Computed values

cyclo[CH(SiI)CHCHCHCH]* dissociating to (Cp)* + SiI* on the silicon/titanium-terminated C54-TiSi2(131) surface (axes a < b < c) was studied in rev-vdW-DF2, where its d_TS(Si-C), breaking bond equals 2.62 angstrom, its absolute value of the transition-state imaginary frequency, frozen slab equals 202 cm⁻¹, its net adsorbate charge at the transition state from Bader analysis equals -1.34 e and its ΔZPE‡ (forward) equals -0.06 eV.